Relaxed structures from a DFT study of P on In's site near the interface of Al2O3 on In-terminated InP(001)

They can include metastable forms and reference structures, such as a clean host or a free molecule. Learned potentials proposed many of the starting structures, and made any amorphous part.

A periodic cell (Al58H2In55O98P49, charge -2), relaxed in HSE06:
262
Lattice="11.8136 0 0 0 11.8136 0 0.3338 0.4991 31.6408" pbc="T T T"
In 0.386 0.117 0.024
In 6.382 5.603 0.03
O 7.551 10.607 0.018
In 11.606 6.199 0.191
In 8.992 3.068 0.262
In 2.699 3.224 0.256
In 5.983 0.069 0.362
In 8.826 9.121 0.653
In 2.886 9.107 0.897
P 4.477 4.651 1.565
P 7.389 1.716 1.694
P 10.316 4.629 1.75
P 7.288 7.4 1.712
P 10.516 10.681 1.733
P 1.467 1.631 1.806
P 1.398 7.4 1.83
P 4.5 10.62 1.985
In 8.937 0.218 3.176
In 11.803 3.129 3.219
In 5.878 3.198 3.164
In 3.068 6.042 3.219
In 8.82 6.064 3.247
In 11.788 9.081 3.234
In 5.947 8.948 3.284
In 2.923 0.263 3.373
P 7.465 10.502 4.644
P 4.497 1.709 4.726
P 10.335 1.689 4.728
P 1.541 4.577 4.665
P 7.365 4.59 4.722
P 10.343 7.549 4.682
P 4.434 7.544 4.753
P 1.488 10.493 4.751
In 11.87 6.08 6.14
In 5.974 0.16 6.154
In 11.818 0.189 6.2
In 2.991 3.143 6.218
In 8.866 3.142 6.216
In 5.936 6.077 6.23
In 2.97 9.037 6.233
In 8.901 9.041 6.186
P 10.388 4.623 7.631
P 4.489 10.514 7.641
P 7.417 1.633 7.665
P 1.512 1.651 7.66
P 4.463 4.603 7.693
P 1.502 7.536 7.665
P 7.425 7.573 7.664
P 10.362 10.511 7.669
In 3.001 0.164 9.137
In 11.855 3.149 9.144
In 8.931 6.102 9.141
In 11.837 9.02 9.148
In 8.897 0.174 9.172
In 5.952 3.115 9.166
In 2.99 6.08 9.177
In 5.945 9.043 9.165
P 4.482 1.619 10.607
P 10.389 1.667 10.605
P 1.506 4.614 10.635
P 7.456 4.615 10.583
P 4.481 7.548 10.623
P 10.395 7.549 10.643
P 1.507 10.501 10.585
P 7.428 10.506 10.634
In 2.999 3.104 12.079
In 8.936 3.17 12.1
In 6.003 6.084 12.114
In 2.951 9.004 12.086
In 8.902 9.023 12.133
In 5.966 11.988 12.141
In 11.854 11.98 12.093
In 11.882 6.098 12.182
P 1.534 1.626 13.545
P 7.463 1.703 13.547
P 4.513 4.559 13.491
P 4.457 10.453 13.51
P 10.41 4.591 13.623
P 7.463 7.544 13.613
P 1.542 7.576 13.649
P 10.365 10.536 13.567
In 3.043 11.956 14.996
In 11.919 3.098 15.1
In 5.967 3.156 15.054
In 3.13 6.041 15.058
In 5.843 8.954 15.076
In 11.796 9.055 15.117
In 8.895 12.026 15.066
In 8.983 6.101 15.152
P 4.649 1.464 16.449
P 7.186 10.711 16.41
P 1.61 4.599 16.48
P 1.391 10.726 16.521
P 10.391 1.617 16.619
P 7.464 4.56 16.592
P 4.435 7.524 16.58
P 10.473 7.559 16.673
In 8.738 9.113 17.506
In 3.026 2.912 17.645
In 6.253 6.426 17.866
P 2.696 9.536 17.939
In 8.748 2.91 18.077
In 11.269 5.072 18.084
In 0.271 0.457 18.215
O 1.604 8.413 18.281
In 6.024 12.099 18.394
O 7.259 8.069 18.606
O 1.506 2.003 18.848
O 7.697 1.304 19.148
O 4.38 3.34 19.177
O 2.64 10.464 19.238
O 8.531 10.2 19.387
H 9.258 3.671 19.536
O 3.425 6.055 19.71
O 4.376 0.728 19.777
Al 0.826 8.366 19.824
O 5.578 10.224 19.848
O 0.715 4.563 19.949
Al 7.061 9.26 19.899
Al 4.596 4.848 19.987
O 6.092 5.811 19.956
O 11.116 9.223 19.998
O 11.474 11.691 20.122
Al 1.135 2.908 20.299
Al 9.969 10.656 20.332
Al 3.983 10.917 20.319
Al 4.37 2.266 20.744
O 11.803 7.085 20.795
Al 7.919 1.425 20.936
O 11.386 2.435 21.014
O 2.229 8.379 20.979
O 6.232 2.21 21.152
Al 3.118 6.881 21.15
O 9.475 0.476 21.328
O 2.6 2.949 21.299
Al 0.495 5.529 21.347
O 7.124 8.244 21.414
Al 6.187 6.709 21.505
O 4.754 4.063 21.6
Al 10.795 8.418 21.616
Al 11.324 0.765 21.745
O 8.503 3.07 21.748
O 9.449 9.695 21.778
O 3.137 10.696 21.95
Al 10.242 3.277 22.107
Al 6.689 3.692 22.124
O 2.131 5.712 22.137
O 4.558 7.012 22.177
O 7.263 11.974 22.157
O 10.911 4.937 22.317
O 4.249 1.179 22.353
O 1.176 0.933 22.543
O 6.937 5.463 22.547
Al 2.084 9.32 22.497
Al 3.082 4.149 22.6
O 9.738 7.424 22.681
O 0.267 9.148 22.651
Al 5.923 1.114 22.795
Al 8.327 8.631 22.768
Al 8.888 11.499 23.008
Al 2.799 12.174 22.985
O 10.778 11.547 23.247
O 10.937 2.417 23.489
O 6.464 2.715 23.589
Al 10.265 6.019 23.591
O 2.78 8.165 23.706
O 1.597 3.788 23.781
Al 0.973 2.102 23.931
O 4.146 4.889 23.863
Al 3.795 6.689 23.959
O 8.399 10.012 23.982
Al 11.728 10.308 23.966
O 7.495 7.718 24.107
O 8.774 1.13 24.168
Al 7.365 5.99 24.2
O 1.729 10.444 24.156
O 8.976 5.178 24.432
O 2.732 1.321 24.516
O 6.096 0.465 24.571
O 11.696 6.394 24.568
Al 7.278 1.764 24.794
Al 1.167 5.145 24.885
Al 10.249 1.668 25.073
O 5.106 6.924 25.111
Al 2.315 9.084 25.14
O 12.027 1.466 25.406
Al 5 4.848 25.416
O 6.78 4.878 25.433
O 2.599 5.983 25.434
Al 8.053 8.954 25.405
O 10.962 9.601 25.386
O 9.414 7.595 25.8
Al 11.326 7.804 25.847
O 6.269 9.598 25.8
Al 8.493 4.133 25.91
Al 3.614 1.577 26.026
O 10.163 3.333 25.989
Al 5.964 11.314 26.03
O 4.517 3.173 26.116
O 7.752 2.52 26.271
Al 5.253 8.233 26.343
O 1.208 8.362 26.289
O 3.608 9.043 26.268
O 9.696 0.473 26.49
O 0.999 4.373 26.49
O 4.499 11.999 26.721
Al 10.275 10.535 26.876
Al 0.692 1.055 27.009
O 8.628 9.711 26.979
Al 2.628 5.189 27.148
O 4.534 5.451 27.139
O 11.15 6.574 27.189
O 12.037 11.238 27.222
O 2.325 1.582 27.289
Al 11.368 3.648 27.253
Al 9.386 6.624 27.263
O 6.756 7.512 27.348
O 6.842 12.108 27.389
O 8.717 5.022 27.463
Al 8.379 1.223 27.563
Al 2.566 8.272 27.624
Al 4.795 3.756 27.872
O 11.474 2.056 28.062
O 2.035 6.582 28.113
O 4.407 7.89 28.161
Al 5.728 6.327 28.259
O 3.048 3.915 28.385
Al 7.902 8.77 28.358
O 10.906 9.391 28.39
Al 5.309 0.548 28.485
Al 0.372 6.186 28.527
O 4.823 2.215 28.621
O 6.278 4.599 28.581
O 8.774 2.623 28.744
O 11.678 4.503 28.828
O 9.008 7.384 28.76
O 1.989 9.637 28.773
Al 0.379 10.472 28.772
Al 3.003 2.052 28.919
Al 7.984 4.185 28.918
O 6.507 9.7 29.034
O 9.034 12.042 29.026
O 3.643 12.045 29.28
Al 10.398 1.343 29.368
Al 5.266 8.599 29.563
Al 10.23 8.343 29.722
O 11.686 7.153 29.823
O 8.777 9.489 29.884
Al 3.012 10.582 29.891
Al 7.78 11.008 29.871
O 11.644 11.809 29.853
O 5.914 6.99 29.971
O 6.339 12.164 29.953
O 1.694 2.21 30.131
Al 0.496 3.509 30.177
O 8.102 4.753 30.636
O 4.133 9.396 30.589
O 10.829 2.533 30.734
H 4.231 2.958 30.88
O 1.246 4.723 31.228
O 2.058 10.862 31.329
O 10.48 8.286 31.504

A periodic cell (Al58H2In56O98P48), relaxed in r2SCAN:
262
Lattice="11.8136 0 0 0 11.8136 0 0.3338 0.4991 31.6408" pbc="T T T"
In 0.37 0.128 0.013
In 6.396 5.589 0.025
O 7.544 10.631 0.018
In 2.697 3.2 0.237
In 11.609 6.184 0.188
In 5.951 0.087 0.338
In 8.991 3.056 0.267
In 8.808 9.119 0.644
In 2.871 9.102 0.91
P 4.46 4.65 1.544
P 7.367 1.717 1.688
P 7.266 7.403 1.706
P 10.502 10.682 1.718
P 1.452 1.631 1.808
P 10.306 4.625 1.754
P 1.383 7.389 1.832
P 4.489 10.629 1.977
In 5.855 3.199 3.149
In 8.916 0.211 3.157
In 11.785 3.123 3.218
In 3.056 6.034 3.21
In 8.801 6.063 3.235
In 11.767 9.075 3.216
In 5.928 8.95 3.274
In 2.906 0.26 3.366
P 7.449 10.499 4.646
P 4.481 1.706 4.727
P 10.311 1.68 4.729
P 1.526 4.571 4.67
P 7.345 4.587 4.719
P 10.326 7.542 4.681
P 1.468 10.486 4.747
P 4.413 7.547 4.755
In 5.956 0.156 6.144
In 11.849 6.07 6.132
In 11.797 0.178 6.184
In 2.971 3.133 6.209
In 8.84 3.134 6.205
In 5.915 6.076 6.213
In 2.946 9.037 6.227
In 8.885 9.034 6.174
P 10.366 4.607 7.643
P 1.491 1.639 7.664
P 7.395 1.626 7.679
P 4.443 4.599 7.691
P 1.477 7.532 7.672
P 7.406 7.567 7.665
P 4.463 10.518 7.653
P 10.347 10.498 7.674
In 2.98 0.171 9.14
In 11.825 3.117 9.137
In 8.905 6.091 9.126
In 5.923 9.037 9.144
In 11.815 9.01 9.147
In 8.882 0.16 9.157
In 5.925 3.116 9.153
In 2.963 6.07 9.153
P 4.45 1.646 10.634
P 10.375 1.626 10.633
P 1.477 4.605 10.628
P 7.432 4.608 10.599
P 4.465 7.529 10.619
P 1.49 10.493 10.603
P 7.404 10.496 10.634
P 10.363 7.535 10.658
In 5.964 0.196 12.109
In 2.955 3.127 12.088
In 8.909 3.141 12.081
In 5.979 6.081 12.103
In 2.953 8.995 12.054
In 8.865 9.01 12.116
In 11.836 11.936 12.125
In 11.835 6.052 12.154
P 4.486 4.585 13.545
P 4.46 10.457 13.482
P 1.488 1.653 13.564
P 7.45 1.693 13.571
P 10.382 4.548 13.638
P 7.441 7.524 13.65
P 1.497 7.568 13.617
P 10.302 10.49 13.606
In 3.009 11.947 14.92
In 3.062 6.094 15.002
In 5.962 9.11 15.029
In 8.948 0.288 15.114
In 5.939 3.125 15.061
In 8.889 5.976 15.134
In 11.712 8.953 15.084
In 11.744 2.961 15.153
P 4.655 1.372 16.424
P 1.66 4.466 16.384
P 1.379 10.611 16.366
P 4.555 7.551 16.532
P 7.322 10.695 16.491
P 7.406 4.514 16.657
P 10.437 7.353 16.702
P 10.51 1.427 16.76
In 2.86 9.025 17.607
In 8.862 9.091 17.65
In 3.095 2.813 17.669
In 0.496 5.893 18.045
In 6.349 6.416 17.978
In 8.93 2.89 18.089
In 6.07 0.325 18.441
O 1.34 7.771 18.4
In 0.943 11.789 18.606
O 7.291 8.101 18.665
O 1.546 1.967 18.844
O 7.761 1.408 19.149
O 4.425 3.366 19.158
H 9.63 4.045 19.189
O 2.617 10.4 19.211
O 8.539 10.267 19.442
O 3.425 6.087 19.677
O 4.329 0.749 19.752
O 0.66 4.69 19.83
O 5.557 10.248 19.809
Al 0.807 8.399 19.911
Al 7.064 9.319 19.949
Al 4.59 4.868 19.997
O 6.087 5.841 20.006
O 11.096 9.277 19.974
Al 1.089 2.976 20.21
Al 3.934 10.919 20.297
O 11.588 11.697 20.308
Al 10 10.751 20.389
Al 4.353 2.287 20.748
O 11.744 7.131 20.855
Al 7.925 1.466 20.951
O 11.377 2.526 20.964
O 2.233 8.403 20.999
O 6.218 2.221 21.133
Al 3.105 6.894 21.149
O 2.552 3.034 21.223
O 9.497 0.54 21.337
Al 0.446 5.562 21.352
O 7.103 8.298 21.445
O 4.731 4.072 21.595
Al 6.175 6.756 21.562
O 8.49 3.129 21.675
Al 10.76 8.474 21.653
O 9.442 9.757 21.809
Al 11.327 0.884 21.863
O 3.141 10.719 21.955
Al 10.219 3.325 22.081
Al 6.667 3.721 22.118
O 2.096 5.717 22.084
O 7.255 11.98 22.124
O 4.53 7.028 22.18
O 4.223 1.229 22.339
O 10.885 4.968 22.319
Al 2.084 9.351 22.525
O 1.203 0.986 22.562
Al 3.049 4.168 22.596
O 6.913 5.485 22.567
O 0.26 9.207 22.64
O 9.711 7.468 22.701
Al 5.907 1.123 22.787
Al 8.307 8.672 22.806
Al 2.803 0.372 23.01
Al 8.873 11.517 23.033
O 10.756 11.589 23.316
O 10.932 2.363 23.399
O 6.451 2.731 23.571
Al 10.241 6.059 23.611
O 2.758 8.181 23.722
O 1.574 3.821 23.771
O 4.121 4.899 23.857
Al 1.015 2.125 23.962
Al 3.766 6.702 24.007
O 8.374 10.044 24.012
Al 11.723 10.34 23.994
O 8.732 1.176 24.142
O 7.475 7.736 24.115
Al 7.34 6.009 24.229
O 1.735 10.479 24.164
O 8.958 5.186 24.42
O 6.067 0.472 24.547
O 2.743 1.353 24.526
O 11.692 6.42 24.559
Al 7.237 1.786 24.808
Al 1.148 5.168 24.903
Al 10.241 1.643 25.042
O 5.115 6.925 25.108
Al 2.309 9.112 25.166
O 12.023 1.485 25.397
Al 4.996 4.829 25.411
O 6.773 4.868 25.439
O 2.586 6.008 25.436
Al 8.036 8.958 25.433
O 10.949 9.601 25.386
O 9.405 7.59 25.796
O 6.259 9.594 25.795
O 10.165 3.327 25.938
Al 8.493 4.129 25.901
Al 11.322 7.819 25.863
Al 3.616 1.577 26.046
Al 5.946 11.307 26.011
O 4.528 3.163 26.107
O 7.737 2.527 26.282
O 1.202 8.378 26.303
O 3.611 9.046 26.276
O 9.681 0.465 26.449
Al 5.252 8.232 26.356
O 0.998 4.366 26.488
O 4.478 11.974 26.71
Al 10.261 10.538 26.888
Al 0.685 1.058 27.008
O 8.619 9.707 26.996
O 4.532 5.444 27.129
Al 11.348 3.649 27.241
Al 2.63 5.187 27.162
O 11.153 6.569 27.183
O 12.032 11.236 27.208
O 2.317 1.587 27.294
Al 9.386 6.617 27.267
O 6.766 7.503 27.336
O 6.832 12.103 27.356
Al 8.371 1.208 27.547
O 8.736 5.003 27.456
Al 2.567 8.271 27.641
Al 4.805 3.751 27.875
O 11.454 2.055 28.047
O 2.035 6.578 28.116
O 4.413 7.883 28.164
Al 5.735 6.32 28.258
O 3.055 3.911 28.396
Al 7.9 8.758 28.376
O 10.899 9.385 28.384
Al 5.304 0.529 28.473
Al 0.37 6.184 28.532
O 4.823 2.198 28.594
O 6.289 4.59 28.572
O 8.79 2.602 28.741
O 11.661 4.503 28.821
O 9.01 7.374 28.767
O 1.988 9.635 28.776
Al 0.377 10.468 28.765
Al 3.005 2.043 28.928
Al 7.996 4.17 28.914
O 6.504 9.698 29.035
O 9.037 12.011 28.989
O 3.638 12.041 29.285
Al 10.378 1.344 29.36
Al 5.263 8.595 29.577
Al 10.233 8.336 29.733
O 11.698 7.17 29.818
O 11.635 11.809 29.836
O 8.776 9.481 29.904
Al 3.005 10.58 29.902
Al 7.781 11.006 29.872
O 6.348 12.169 29.925
O 5.93 6.987 29.964
O 1.692 2.215 30.134
Al 0.485 3.511 30.173
O 8.117 4.747 30.624
O 4.128 9.393 30.599
O 10.832 2.519 30.735
H 4.25 2.878 30.909
O 1.242 4.729 31.215
O 2.04 10.86 31.335
O 10.466 8.26 31.52
